- homogeneous gas reaction in which RuCl2(CO)2 oxidatively adds CH3OH to afford RuH(CH3O)Cl2(CO)2: ωB97M-V//ωB97X-D3(BJ) Eckart tunneling coefficient of the highest-lying transition state at 100 °C 1.8, Eckart tunneling coefficient of the highest-lying transition state at 200 °C 1.4, Eckart tunneling coefficient of the highest-lying transition state at 300 °C 1.3, Eckart tunneling coefficient of the highest-lying transition state at 400 °C 1.2
- the gas-phase ligand exchange Ti(N(CH3)2)2Cl2 + Al(CH3)3 → Ti(N(CH3)2)2(CH3)Cl + Al(CH3)2Cl: ωB97M-V//ωB97X-D3(BJ) Eckart tunneling coefficient of the highest-lying transition state at 100 °C 1, Eckart tunneling coefficient of the highest-lying transition state at 200 °C 1, Eckart tunneling coefficient of the highest-lying transition state at 300 °C 1, Eckart tunneling coefficient of the highest-lying transition state at 400 °C 1
- isolated-molecule (gas-phase) reaction Al(CH$_3$CH(CH$_3$)O)(CH$_3$)Cl + HCl → Al(CH$_3$CH(CH$_3$)O)Cl$_2$ + CH$_4$: ωB97M-V//ωB97X-D3(BJ) Eckart tunneling coefficient of the highest-lying transition state at 100 °C 1.5, Eckart tunneling coefficient of the highest-lying transition state at 200 °C 1.3, Eckart tunneling coefficient of the highest-lying transition state at 300 °C 1.2, Eckart tunneling coefficient of the highest-lying transition state at 400 °C 1.1
- gas-phase protolysis Pt(MeCp)(CH3)2F + HF → Pt(MeCp)(CH3)F2 + CH4: ωB97M-V//ωB97X-D3(BJ) Eckart tunneling coefficient of the highest-lying transition state at 100 °C 1.3, Eckart tunneling coefficient of the highest-lying transition state at 200 °C 1.2, Eckart tunneling coefficient of the highest-lying transition state at 300 °C 1.1, Eckart tunneling coefficient of the highest-lying transition state at 400 °C 1.1
- gas-phase abstraction reaction of B(CH$_3$)$_3$ with CF$_3$ to give B(CH$_2$)(CH$_3$)$_2$ and CHF$_3$: ωB97M-V//ωB97X-D3(BJ) Eckart tunneling coefficient of the highest-lying transition state at 100 °C 4.6, Eckart tunneling coefficient of the highest-lying transition state at 200 °C 2.6, Eckart tunneling coefficient of the highest-lying transition state at 300 °C 1.9, Eckart tunneling coefficient of the highest-lying transition state at 400 °C 1.6